First-principles data

PdSe2 (palladium diselenide) in Pa-3, no. 205
functional: PBE
N(E) within ~0.4 eV of E_F: 0.567 states/eV per atom

CrTiCN in R3m, no. 160, ε_biaxial = +2%, strain plane (0001)
functional: PBEsol
remark: not the ground state
N(E) within ~0.4 eV of E_F: 0.608 states/eV per atom
electron spin polarization in an energy window around E_F: 36.79 %
maximum spin magnetic moment on a single atom: 1.886 μ_B

Ga3AlAs2N2 in Pm, no. 6
functional: PBEsol
N(E) within ~0.4 eV of E_F: 0.070 states/eV per atom
mixing enthalpy with respect to Pm Ga3AlN4 and Pm Ga3AlAs4: 215.8 meV/atom

TaC in F-43m, N substituting for C, 1 in 16
functional: PBEsol
N(E) within ~0.4 eV of E_F: 0.379 states/eV per atom

tetragonal WSi2 in I4/mmm, Al substituting for Si, 1 in 18
functional: r2SCAN
remark: doubtful
N(E) within ~0.4 eV of E_F: 0.146 states/eV per atom

Co4NiAl5 in P4/m, no. 83
functional: PBE
N(E) within ~0.4 eV of E_F: 0.515 states/eV per atom
electron spin polarization in an energy window around E_F: 17.01 %
maximum spin magnetic moment on a single atom: 0.279 μ_B

Ti2Ni2Cu2Al9 in P3m1, no. 156
functional: PBEsol
N(E) within ~0.4 eV of E_F: 0.471 states/eV per atom

CuBiOTe in P4/nmm, no. 129, Pb_Cu defect, on 1 of 8 sublattice sites
functional: r2SCAN
N(E) within ~0.4 eV of E_F: 0.148 states/eV per atom

SrCaFe4As4 in Cmmm, no. 65
functional: BLYP
N(E) within ~0.4 eV of E_F: 0.727 states/eV per atom

TiMoS4 in R3m
functional: r2SCAN
N(E) within ~0.4 eV of E_F: 0.274 states/eV per atom

Nb2GeSe in Imm2, no. 44
functional: PBE
N(E) within ~0.4 eV of E_F: 0.317 states/eV per atom

O3-NaTiO2, neutral Ti_Na defect, supercell size: 28 atoms
functional: PW91
N(E) within ~0.4 eV of E_F: 0.403 states/eV per atom
electron spin polarization in an energy window around E_F: 31.10 %
maximum spin magnetic moment on a single atom: 0.537 μ_B